First-principles data

[HSE06@PBE] (11-20) rhombohedral ordered In0.5Al0.5Sb surface in R3m, 11.2-Å-thick slab: computed bandgap = 1.1 eV
[HSE12] tetragonal AcOBr in P4/nmm: computed bandgap = 5.9 eV